Simulation summary

one-shot HSE06 on r2SCAN+rVV10 orbitals and geometries run on 8-cation-layer unsupported (100) slab of anatase TiO2 (space group I41/amd), 2×1 cell, with 2 × (O replaced by 2 Cl) on each face per 72 Å² cell (remark: not checked against measurements) finished: surface energy (mean of both faces, relative to the crystal and free HCl and H2O at 0 K) = 0.25 J/m2, energy change from the bare film (per O replaced by 2 Cl, taking up HCl and giving off H2O, negative if favorable) = -0.989 eV, change in ionisation energy from the bare film (from the bulk band edge, mean of both faces) = 1.40 eV
r2SCAN meta-GGA run on low-density a-InGaZnO4 model with ρ = 4.75 g·cm⁻³, Zn atom (neighbours O at 1.86, 1.93, 2.05 and 2.08 Å; nearest metal In at 2.84 Å; 2.71 Å from the defect) at an O vacancy (charge +2; the missing O was bonded to 2 Ga and 2 Zn; nearest metals Ga at 1.7 Å, Zn at 2.1 Å, Ga at 2.5 Å, Zn at 2.7 Å and Ga at 3.1 Å) (remark: such values missed their lab check; a learned potential made the glass; includes a lasting rearrangement of the glass) finished: quadrupole coupling C_Q of ⁶⁷Zn = -26.4 MHz, field-gradient asymmetry η = 0.68
HSE06 hybrid DFT run on near-interfacial V_O in an amorphous La2O3/HfO2 bilayer, both layers amorphous, 0.5 Å into the amorphous HfO2 from interface 1, total charge 0, reaction: the O vacancy + H2 → 2 H on its cations (remark: one path at one site in one model; may include a change elsewhere in the stack; not checked against measurements) finished: energy of the final state relative to the neutral site alone and H2 in the gas = -1.72 eV
r2SCAN meta-GGA run on C1 Ti1 (Fm-3m), Fe_i center (remark: not checked against measurements) finished: solution energy (against bulk Fe) = 5.92 eV
r2SCAN meta-GGA run on Nb (Im-3m), substitutional-interstitial Ta-O pair (Ta on the Nb site), 108-site supercell, 2.24 Å apart, sharing 4 host neighbours, O beside 5 Nb finished: change in the relaxation volume on pairing = -0.2 Å³, largest displacement of a host atom = 0.41 Å, Bader charge of Ta = 0.07 e, shortest Ta-Nb distance = 2.88 Å, displacement of Ta off the lattice site = 0.08 Å, Bader charge of O = -1.38 e
ωB97X-D3(BJ) run on gas-phase protolysis Ir(acac)(cod) + (CH3)3CNH2 → Ir((CH3)3CNH)(cod) + Hacac, Hacac: acetylacetone (enol), acac: acetylacetonate, cod: 1,5-cyclooctadiene finished: Ir-N distance (new bond in the first product) = 1.95 Å, Ir-N Mayer bond order (new bond in the first product) = 0.85, Hirshfeld charge on the Ir in the first product = 0.21 e, H-O distance (new bond in the second product) = 1.01 Å, H-O Mayer bond order (new bond in the second product) = 0.86
ωB97M-V/C-PCM//B3LYP-D4 run on aqueous oxidation of the Ge-Ge bond of Ge(OGeH3)3-GeH3 (a cluster model of germanium under its native oxide) by H2O2, 3 further explicit waters, etchant at 1 mol/L, multistep oxidation (remark: this method missed its lab check; the change with temperature is unreliable; ωB97M-V's barriers for Ge and SiGe are far above those from measured etch rates) finished: log10 of the Eyring rate per bond in s⁻¹ (80 °C, 1 mol/L of etchant) = -6.9
DFT (PBEsol) run on HfO2 (amorphous, surface OH: 6.7 nm⁻²), band of the O-H stretch of OH bonded to two Hf (the lower in wavenumber of 2 such; one mode per cell) at the reacting site after the step O-HfCl3* + H2O → O-HfCl2(OH)* + HCl (earlier: HfCl4 binds at O-H and loses Cl as HCl), 1.2 nm² cell (remark: not checked against measurements; one small patch, and a learned potential made the glass; the product may have lower forms; rough, from few k-points) finished: infrared intensity (per cell, summed over both in-plane directions) = 190 km/mol
HSE06 hybrid DFT run on α-GaN, Mg_Ga-Zn_Ga associate, charge -1, spin 1/2, about C1 symmetry, nucleus: Ga with 4 N at 1.92 to 1.96 Å, 3.64 Å from the atom with the most spin (remark: the isotropic part lacks core polarization) finished: principal ⁶⁹Ga hyperfine value (smallest in size) = -21.3 MHz, principal ⁶⁹Ga hyperfine value (middle in size) = -22.4 MHz, principal ⁶⁹Ga hyperfine value (largest in size) = -23.0 MHz
HSE06 hybrid DFT run on monoclinic Ga2O3, Ti_Ga center, charge 0, spin 1/2, on the Ga site with 6 O at a mean 2.00 Å, about Cs symmetry, nucleus: Ga with 4 O at 1.83 to 1.86 Å, 3.45 Å from the atom with the most spin, mean of 2 alike (remark: rough, as it's sensitive to the k-mesh; the isotropic part lacks core polarization) finished: principal ⁶⁹Ga hyperfine value (smallest in size) = 7.98 MHz, principal ⁶⁹Ga hyperfine value (middle in size) = 8.17 MHz, principal ⁶⁹Ga hyperfine value (largest in size) = 9.83 MHz
r2SCAN ΔSCF on r2SCAN+rVV10 geometries run on adsorbate-free Si(111) (2×2) surface with adatoms and rest atoms, C atom (in C5H7O2; bonded to 3 H and C; one of 2 alike) of reacted acetylacetone (enol) (split into C5H7O2 (on Si) and H (on Si)), coverage 0.65 per nm² (remark: not checked against measurements; the real surface's full reconstruction is left out; other products may be lower; less sure, as electrons probably drifted into a level that the hole pulls down) finished: core-level C 1s binding-energy shift (relative to C bonded to 3 H and C in gaseous Hacac, a mean over 2 such atoms) = -0.85 eV, final-state (screening) part of the C 1s shift (relative to C bonded to 3 H and C in gaseous Hacac, a mean over 2 such atoms) = -2.02 eV
LC-ωPBE-D3(BJ)/SMD//B3LYP-D4 with no outer waters run on the aqueous equilibrium [Ga(H2O)6]³⁺ + C6H12NO4⁻ ⇌ [Ga(C6H12NO4)(H2O)2]²⁺ + 4 H2O, ligand, in any protonation state: bicinate (remark: the same calculation in ωB97M-V/SMD missed its lab check; the method's mean absolute error on like measurements is 10.4 log units) finished: log10 of the binding constant at 25 °C = 27.5
r2SCAN ΔSCF on HSE06 geometries run on SiO2/Si(110) interface, Si atom (bonded to 1 O at 1.61 Å and 3 Si at 2.33 Å; bonded to the added O; 6.4 Å into the Si from the interface) at interstitial O (charge 0; 7.9 Å into the Si from the interface) in a stack (remark: atoms' shifts narrowly missed their lab check; one small model of the interface; the frozen core made Si's shifts 12% too large in test molecules) finished: core-level Si 2p binding-energy shift (relative to the same atom without the defect) = 0.59 eV
PBE0-D3(BJ)//ωB97X-D3(BJ) run on gas-phase ligand-exchange reaction TiBr4 + Ga(CH3)3 → Ti(CH3)Br3 + Ga(CH3)2Br (remark: not checked against measurements) finished: transition-state enthalpy at 298 K (relative to the separated reactants, singlet path, step 2 of 2) = 6.8 kJ/mol
ωB97M-V//ωB97X-D3(BJ) run on the gas-phase ion-pair formation e⁻ + Cr(CO)4(PMe3) → Cr(CO)4⁻ + PMe3⁺ + e⁻ (remark: not checked against measurements) finished: thermochemical threshold energy at 0 K = 8.09 eV
B3LYP-D4/C-PCM run on third intermediate in the aqueous cleavage of the Si-Si bond of SiF3-Si(SiH3)(GeH3)2 (a cluster model of SiGe) by HF2⁻, 3 further explicit waters, etchant at 1 mol/L, associative path; at this point: with the bond broken and a new group on the center finished: Si-Si distance (bond to the leaving group) = 4.635 Å